Calculated properties

When MnNi2CuN in P4/mmm is calculated with r²SCAN, the net magnetic moment is 0.00 μB/atom. When Ta4PtSi in P4/mcc is calculated with r²SCAN (remark: metallic, and in good metals electrons carry most of the heat), the bulk over shear modulus is 2.26, the longitudinal sound speed is 4.88 km/s, the transverse sound speed is 2.57 km/s, the mean sound speed is 2.87 km/s, the Debye temperature is 334 K and the minimum lattice thermal conductivity is 0.85 W/(m K). We ran r²SCAN on Y5Pt2Au2 in Cmce and found that its states at Fermi level with spin-orbit coupling is 0.75 per eV per atom. When HfZrPdAg in P4mm is calculated with r²SCAN, the unscreened plasma energy of free electrons is 4.21 eV, the least unscreened plasma energy over polarisations is 4.13 eV, the lowest plasmon is 12.36 eV, the plasmonic quality −ε1/ε2 at 633 nm is 0.04, the sunlight absorbed by an opaque piece is 43 % and the daylight through a 10 nm film is 25 %.